Calculated properties

orthorhombic SnBi in Cmce | DFT-PBEsol | E_f 0.00 eV/atom
rhombohedral RbLuOS in R3m, (11-20) face, slab thickness = 5.5 Å | DFT-r2SCAN | ionization energy 4.39 eV